{"compound": "perovskite BaZrO3", "system": "(001) film at +3% biaxial strain, space group Ima2, pseudocubic axes a ≤ b, single domain at 0 K and fixed strain", "method": "DFT (PBEsol)", "remark": "not checked against measurements; functionals disagree on how polar it is; the cell is polar, so this may be a frozen ferroelectric's response", "permittivity between fields of ±1 MV/cm (normal to the film)": 40.6, "polarization induced by 1 MV/cm (normal to the film) [μC/cm²]": 3.50, "energy density stored at 1 MV/cm (normal to the film) [J/cm³]": 1.75}
{"compound": "rutile TiO2 with 2 N for O and 1 O vacancy in 16 formula units", "system": "lowest arrangement found, stress-free, space group Cm, the ideal rutile cell's axes a ≤ b, single domain at 0 K and fixed strain", "method": "r2SCAN+rVV10 with PBEsol's Born charges and ε∞", "remark": "this method missed its lab check; the cell is polar, so this may be a frozen ferroelectric's response; undoped rutile TiO2 comes out much too soft", "permittivity between fields of ±1 MV/cm (along c)": 263, "polarization induced by 1 MV/cm (along c, in the stiffer sense) [μC/cm²]": 18.57, "energy density stored at 1 MV/cm (along c, in the stiffer sense) [J/cm³]": 7.43, "polarization induced by 1 MV/cm (along c, in the softer sense) [μC/cm²]": 27.76, "energy density stored at 1 MV/cm (along c, in the softer sense) [J/cm³]": 10.75}
{"compound": "perovskite (SrTiO3)_8 containing 3 substitutional Ca at Sr positions", "system": "one quasi-random cell, stress-free, space group Pm, pseudocubic axes a ≤ b ≤ c, single domain at 0 K and fixed strain", "method": "DFT (PBEsol)", "remark": "the same calculation in r2SCAN+rVV10 missed its lab check; the perovskite cell's tilts and polarity may come from its cation order; the cell is polar, so this may be a frozen ferroelectric's response; omits the quantum motion that keeps real SrTiO3 non-polar", "permittivity between fields of ±1 MV/cm (along a)": 217, "polarization induced by 1 MV/cm (along a) [μC/cm²]": 19.11, "energy density stored at 1 MV/cm (along a) [J/cm³]": 6.40}
{"compound": "perovskite (SrTiO3)_4 containing 1 substitutional Zr at Ti positions", "system": "(110) thin film at an equibiaxial strain of +2%, P1 phase, pseudocubic coordinates with a ≤ b, single-domain response at fixed strain and 0 K", "method": "DFT (PBEsol)", "remark": "the same calculation in r2SCAN+rVV10 missed its lab check; for one orientation of the dopants; seems to include a switch that may be irreversible; the cell is polar, so this may be a frozen ferroelectric's response; omits the quantum motion that keeps real SrTiO3 non-polar", "permittivity between fields of ±1 MV/cm (normal to the film)": 155, "polarization induced by 1 MV/cm (normal to the film, in the stiffer sense) [μC/cm²]": 6.96, "energy density stored at 1 MV/cm (normal to the film, in the stiffer sense) [J/cm³]": 3.45}
{"compound": "Zr-doped rutile TiO2 (5 Zr replacing Ti in 8 formula units)", "system": "one quasi-random cell, stress-free, space group Imm2, the ideal rutile cell's axes a ≤ b, single domain at 0 K and fixed strain", "method": "DFT (LDA)", "remark": "the same calculation in r2SCAN+rVV10 missed its lab check; the cell is polar, so this may be a frozen ferroelectric's response; undoped rutile TiO2 comes out much too soft", "permittivity between fields of ±1 MV/cm (along c)": 52.8, "polarization induced by 1 MV/cm (along c) [μC/cm²]": 4.59, "energy density stored at 1 MV/cm (along c) [J/cm³]": 2.29}
{"compound": "Ruddlesden-Popper Ba2TiO4", "system": "stress-free, space group Cmcm, the ideal Ruddlesden-Popper cell's axes a ≤ b, single domain at 0 K and fixed strain", "method": "DFT (PBEsol)", "remark": "the same calculation in r2SCAN+rVV10 missed its lab check; functionals give different space groups", "permittivity between fields of ±1 MV/cm (along b)": 165, "polarization induced by 1 MV/cm (along b) [μC/cm²]": 14.48, "energy density stored at 1 MV/cm (along b) [J/cm³]": 2.84}
{"compound": "TiO2 in the rutile structure with Er on 2 of the Ti sites and 1 O site left vacant in 8 formula units", "system": "lowest-energy config. found, zero-stress cell, s.g. Imm2, ideal-rutile axes a ≤ b, monodomain, const. strain, 0 K", "method": "DFT (LDA)", "remark": "the same calculation in r2SCAN+rVV10 missed its lab check; undoped rutile TiO2 comes out much too soft", "permittivity between fields of ±1 MV/cm (along c)": 38.1, "polarization induced by 1 MV/cm (along c) [μC/cm²]": 3.28, "energy density stored at 1 MV/cm (along c) [J/cm³]": 1.64}
{"compound": "16-formula-unit anatase TiO2 cell containing 2 Er_Ti and 1 oxygen vacancy (V_O)", "system": "lowest arrangement found, stress-free, space group Pm, the ideal anatase cell's axes a ≤ b, single domain at 0 K and fixed strain", "method": "DFT (LDA)", "remark": "the same calculation in r2SCAN+rVV10 missed its lab check; the anatase cell is probably only metastable; functionals disagree on whether it's polar; the cell is polar, so this may be a frozen ferroelectric's response", "permittivity between fields of ±1 MV/cm (along a)": 62.7, "polarization induced by 1 MV/cm (along a) [μC/cm²]": 5.47, "energy density stored at 1 MV/cm (along a) [J/cm³]": 2.28}
{"compound": "anatase TiO2 with 1 Y for Ti and 1 P for Ti in 8 formula units", "system": "lowest arrangement found, stress-free, space group Cm, the ideal anatase cell's axes a ≤ b, single domain at 0 K and fixed strain", "method": "DFT (PBEsol)", "remark": "the same calculation in r2SCAN+rVV10 missed its lab check; the anatase cell is partly reconstructed", "permittivity between fields of ±1 MV/cm (along b)": 36.0, "polarization induced by 1 MV/cm (along b, in the stiffer sense) [μC/cm²]": 3.09, "energy density stored at 1 MV/cm (along b, in the stiffer sense) [J/cm³]": 1.53, "polarization induced by 1 MV/cm (along b, in the softer sense) [μC/cm²]": 3.12, "energy density stored at 1 MV/cm (along b, in the softer sense) [J/cm³]": 1.55}
{"compound": "TiO2 in the rutile structure with Ga on 2 of the Ti sites and 1 O site left vacant in 8 formula units", "system": "(110) film, biaxial strain η = -2%, minimum-energy configuration among those sampled, Cm space group, ideal rutile coordinates with a ≤ b, single domain, strain-clamped, at 0 K", "method": "r2SCAN+rVV10 with PBEsol's Born charges and ε∞", "remark": "this method missed its lab check; for one orientation of the dopants; undoped rutile TiO2 comes out much too soft", "permittivity between fields of ±1 MV/cm (normal to the film)": 111, "polarization induced by 1 MV/cm (normal to the film, in the stiffer sense) [μC/cm²]": 9.65, "energy density stored at 1 MV/cm (normal to the film, in the stiffer sense) [J/cm³]": 4.74}
{"compound": "perovskite SrTiO3 with 2 substitutional Y_Ti and 1 V_O in 8 formula units", "system": "0 K clamped monodomain response, lowest-energy atomic arrangement found, zero-stress geometry in P1, axes a_pc ≤ b_pc ≤ c_pc", "method": "DFT (PBEsol)", "remark": "the same calculation in r2SCAN+rVV10 missed its lab check; the cell is polar, so this may be a frozen ferroelectric's response; omits the quantum motion that keeps real SrTiO3 non-polar", "permittivity between fields of ±1 MV/cm (along a)": 35.6, "polarization induced by 1 MV/cm (along a, in the stiffer sense) [μC/cm²]": 2.82, "energy density stored at 1 MV/cm (along a, in the stiffer sense) [J/cm³]": 1.37, "polarization induced by 1 MV/cm (along a, in the softer sense) [μC/cm²]": 3.32, "energy density stored at 1 MV/cm (along a, in the softer sense) [J/cm³]": 1.72}
{"compound": "perovskite-phase SrTiO3 with 2 neodymium substituted for strontium and 1 strontium vacancy for every 4 formula units", "system": "lowest-energy configuration found, relaxed at zero stress, space group Cm, pseudocubic axes a ≤ b ≤ c, single domain, clamped, 0 K", "method": "DFT (LDA)", "remark": "the same calculation in r2SCAN+rVV10 missed its lab check; the cell is polar, so this may be a frozen ferroelectric's response; omits the quantum motion that keeps real SrTiO3 non-polar", "permittivity between fields of ±1 MV/cm (along a)": 130, "polarization induced by 1 MV/cm (along a) [μC/cm²]": 11.40, "energy density stored at 1 MV/cm (along a) [J/cm³]": 5.20}